Simulation summary

Task: estimate the PET-OMat-S (machine-learned potential) result for a tellurium-on-arsenic substitution in AsCdGePSn (P1) (substitution level 1/7).
Answer: substitution energy 0.1 eV

Q: What does DFT-r2SCAN give for an arsenic-on-tin substitution (next to 4 Si) in ordered Si0.5Ge0.25Sn0.25 (P1) (substitution level 1/8) (remark: doubtful: it includes the strain energy of another functional's geometry)?
A: The substitution energy is -0.3 eV.